formula & symmetry & method & remark & hole effective mass (harmonic mean over directions) [m_e] \\
\hline
RbNa2Bi & Pmmn & r2SCAN+rVV10 & doubtful: the gap is so narrow that the bands may be inverted & 0.154 \\